Calculated properties

GaAlBN3 (Amm2) by rVV10 => effective mass of electrons 0.34 mₑ
selenium diiodide (SeI2) (P42/mnm) by TASK => effective mass of electrons 0.70 mₑ
aluminum tantalate (AlTaO4) (I-4m2) by WC (remark: doubtful) => effective mass of electrons 0.55 mₑ
HfMgO7Si2 (C2), biaxially strained by -1.2% in the (010) plane by r²SCAN+D3(BJ)-ATM => effective mass of electrons 0.79 mₑ